Calculated properties

| Crystal | Space group | Method | Largest atomic moment [μB] | Magnetisation [T] | Size of the spin polarisation at Fermi level [%] | Lead of parallel spins over the best other order [meV per magnetic atom] |
|---|---|---|---|---|---|---|
| Fe<sub>2</sub>Ga<sub>4</sub>GeNi<sub>8</sub>Ti | #123 | r2SCAN meta-GGA | 3.10 | 0.00 | 0.00 | -49 |
| C<sub>8</sub>Sc<sub>3</sub>Ti<sub>13</sub> | #164 | r2SCAN meta-GGA | 0.40 | 0.00 | 0.00 | -34 |